Within r²SCAN, CaZnAsF (No. 129) is found to have an energy separation between the two highest valence bands of 0.00 eV. Tb2ErN3 (No. 164) was studied in r2SCAN shifted to the HSE06 gap, where its static refractive index n(0) equals 3.11, its high-frequency dielectric constant ε∞ equals 9.69, its real part of the complex refractive index at 589 nm equals 2.92, its optical birefringence (λ → ∞) equals 0.004, its birefringence at a wavelength of 589 nm equals 0.008 and its lowest photon energy with direct absorption coefficient α_dir ≥ 1 μm⁻¹ equals 1.25 eV.